Computed values

| crystal | case | method | remark | ¹⁷O quadrupole coupling C_Q (eQV_zz/h) [MHz] |
|---|---|---|---|---|
| amorphous InGaZnO4 (cooled at 270 K/ps) | O atom (bonded to 2 Ga and 1 Zn at 1.81 to 1.97 Å), defect-free, quenched sample 8 | LAK on r²SCAN geometries | such values missed their lab check; a learned potential made the glass | 4.78 |